Calculated properties

When a Zr atom (bonded to 4 O at 1.96 to 2.12 Å; 2.0 Å from the defect's centre; 0.7 Å into the amorphous ZrO2 from the interface) at an O vacancy (charge 0; 1.1 Å into the amorphous Al2O3 from the interface) in a stack of amorphous ZrO2 on amorphous Al2O3 is calculated with PBEsol ΔSCF on HSE06 geometries (remark: atoms' shifts narrowly missed their lab check; one small model of the interface), the Zr 3d core-level shift relative to the same atom in the defect-free structure is -0.63 eV, the Zr 3d ΔBE, initial-state part (with defect minus without, same atom) is -0.24 eV and the final-state term of ΔEB(Zr 3d) relative to the same atom in the defect-free model is -0.39 eV.
We ran HSE06 ΔSCF on r2SCAN geometries on the Zr_Ga–In_Ga pair in beta-gallium oxide in C2/m, no. 12 (charge +1, on the Ga site with 6 O at 1.94 to 2.07 Å, atom: Zr with 6 O at 2.02 to 2.19 Å, part of the defect) (remark: such values missed their lab check, which had only other elements) and found that its Zr 3d XPS chemical shift vs. Zr on the Ga site (q = +1) is 0.01 eV.
We ran HSE06 ΔSCF on r2SCAN geometries on the Y_Zr defect in zirconium silicate in I41/amd, no. 141 (charge -1, atom: Zr with 8 O at 2.10 to 2.34 Å, 3.6 Å from the defect) (remark: such values missed their lab check, which had only other elements) and found that its ΔEB(Zr 3d) relative to the perfect crystal is -0.31 eV.
We ran PBEsol ΔSCF on r2SCAN geometries on the Y_Zr–F_O pair in ordered Hf0.5Zr0.5O2 in Pc, no. 7 (polar orthorhombic phase, Hf and Zr in alternate (001) planes, charge -2, on the O site with 2 Zr at 2.04 to 2.16 Å and 1 Hf at 2.13 Å, atom: Zr with 6 O at 2.10 to 2.42 Å and 1 F at 2.32 Å, 2.3 Å from the defect) (remark: such values missed their lab check, which had only other elements; less sure, as charge may have moved towards the hole) and found that its ΔEB(Zr 3d) relative to the perfect crystal is -1.77 eV.
We ran r2SCAN ΔSCF on the H_i–Zr_Y pair in bixbyite yttrium oxide (charge 0, on the Y site with 6 O at 2.28 Å, atom: Zr with 6 O at 2.07 to 2.15 Å, part of the defect) (remark: such values missed their lab check, which had only other elements) and found that its Zr 3d XPS chemical shift vs. Zr on the Y site (q = +1) is -0.26 eV, its initial-state contribution to the Zr 3d core-level shift relative to substitutional Zr on the Y site in charge state +1 is -0.28 eV and its core-hole screening contribution to the Zr 3d binding-energy shift with respect to substitutional Zr_Y with charge +1 is 0.02 eV.
We ran PBEsol ΔSCF on r2SCAN geometries on the Cl_O–Ca_Zr pair in baddeleyite (zirconia) (charge -1, on the O site with 3 Zr at 2.05 to 2.16 Å, atom: Zr with 6 O at 2.07 to 2.21 Å and 1 Cl at 2.46 Å, 2.5 Å from the defect) (remark: such values missed their lab check, which had only other elements) and found that its ΔEB(Zr 3d) relative to the perfect crystal is -0.23 eV.
When the H_i–Zr_Al pair in aluminum nitride (charge 0, atom: Zr with 1 H at 1.86 Å and 5 N at 2.05 to 2.92 Å, part of the defect) is calculated with r2SCAN ΔSCF (remark: such values missed their lab check, which had only other elements), the Zr 3d XPS chemical shift vs. Zr on the Al site (q = +1) is -0.87 eV, the initial-state contribution to the Zr 3d core-level shift relative to substitutional Zr on the Al site in charge state +1 is -0.82 eV and the core-hole screening contribution to the Zr 3d binding-energy shift with respect to substitutional Zr_Al with charge +1 is -0.05 eV.
We ran HSE06 ΔSCF on a Zr atom (bonded to 5 O at 2.00 to 2.37 Å and 1 H at 2.28 Å; bonded to the added H; 4.8 Å into the amorphous Hf0.5Zr0.5O2 from the SiO2/Hf0.5Zr0.5O2 interface nearest the channel's upper face) at interstitial H (charge -1; 4.4 Å into the amorphous Hf0.5Zr0.5O2 from the SiO2/Hf0.5Zr0.5O2 interface nearest the channel's lower face) in a stack of Hf0.5Zr0.5O2-on-SiO2 dielectric stack on the (001) surface of silicon (remark: atoms' shifts narrowly missed their lab check; one small model of the interface; includes a wider rearrangement of the stack; without the defect, a final state kept from drawing electrons into an empty level; a final state kept from drawing electrons into an empty level) and found that its Zr 3d core-level shift relative to the same atom in the defect-free structure is -0.39 eV.
When a Zr atom (bonded to 6 O at 1.99 to 2.79 Å and 1 Cl at 2.50 Å; bonded to the added Cl; 1.5 Å into the orthorhombic Hf0.5Zr0.5O2 from the interface) at an O vacancy with added Cl (charge +1; 0.1 Å into the amorphous SiO2 from the interface) in a stack of orthorhombic Hf0.5Zr0.5O2(100)/amorphous SiO2 stack is calculated with HSE06 ΔSCF (remark: atoms' shifts narrowly missed their lab check; one small model of the interface; the alloy is an ordered stand-in), the Zr 3d core-level shift relative to the same atom in the defect-free structure is 0.07 eV.
When a Zr atom (bonded to 6 O at 2.01 to 2.15 Å; bonded to the added O; 3.7 Å into the amorphous ZrO2 from the SiO2/ZrO2 interface nearest the channel's lower face) at interstitial O (charge -2; 3.2 Å into the amorphous ZrO2 from the SiO2/ZrO2 interface nearest the channel's lower face) in a stack of ZrO2-on-SiO2 dielectric stack on the (001) surface of silicon is calculated with PBEsol ΔSCF on HSE06 geometries (remark: atoms' shifts narrowly missed their lab check; one small model of the interface; includes a wider rearrangement of the stack; a final state kept from drawing electrons into an empty level), the Zr 3d chemical shift from the average binding energy in the bulk-like region of the amorphous ZrO2 in the absence of the defect is -0.28 eV, the initial-state contribution to the Zr 3d core-level shift relative to the mean line position inside defect-free amorphous ZrO2 is -0.36 eV and the final-state contribution to the Zr 3d core-level shift relative to the mean line inside defect-free amorphous ZrO2 is 0.08 eV.